With DFT-r2SCAN, we obtain for Au2 Ca1 Ga2 Sr1 (No. 164) (+1.5% uniaxial deformation along [1-100]) (remark: without LO-TO splitting) a highest zone-center phonon frequency of 207 cm-1.

With PET-OMAD-S (machine-learned potential), we obtain for α-SnS (No. 62) (1.5 GPa) (remark: without LO-TO splitting) a highest zone-center phonon frequency of 281 cm-1.

With PET-OMAD-S (machine-learned potential), we obtain for O8 Si1 Sn2 Zr1 (No. 35) (remark: without LO-TO splitting) a highest zone-center phonon frequency of 787 cm-1.

Calculations on Hf1 Sb2 (No. 129) (+4.5% shear deformation between [110] and [001]) with DFT-r2SCAN (remark: without LO-TO splitting) yield a highest zone-center phonon frequency of 199 cm-1.

Calculations on SnGe (P3m1) (at 3 GPa) with PET-OMat-S (machine-learned potential) (remark: without LO-TO splitting) yield a highest zone-center phonon frequency of 240 cm-1.

Calculations on S3 Se3 Sn2 Zr1 (No. 156) (+0.5% isotropic strain within the (0001) plane) with r²SCAN+D3(BJ) (remark: without LO-TO splitting) yield a highest zone-center phonon frequency of 328 cm-1.

Calculations on Ta5 V3 (No. 123) with DFT-HSE06 (remark: without LO-TO splitting) yield a highest zone-center phonon frequency of 229 cm-1.

With DFT-HSE06, we obtain for Ag1 Cl6 Ir1 Tl2 (No. 164) (same cell size and shape as Cs2AgIrCl6) (remark: without LO-TO splitting) a highest zone-center phonon frequency of 316 cm-1.

With rVV10, we obtain for Br2 Ge1 (No. 19) (remark: without LO-TO splitting) a highest zone-center phonon frequency of 159 cm-1.

With HSE06+D3(BJ), we obtain for MgVI4 (R-3m) (+3.6% uniaxial strain along [11-20]) (remark: without LO-TO splitting) a highest zone-center phonon frequency of 287 cm-1.

Calculations on Hg2CuSbS4 (I-42m) with DFT-HSE06 (remark: without LO-TO splitting) yield a highest zone-center phonon frequency of 274 cm-1.

Calculations on S1 Se1 Sn2 Te2 (No. 156) (+1% isotropic strain within the (0001) plane) with rVV10 (remark: doubtful: it relaxed to a cell whose proportions differ from the given one's by over 8%; without LO-TO splitting) yield a highest zone-center phonon frequency of 222 cm-1.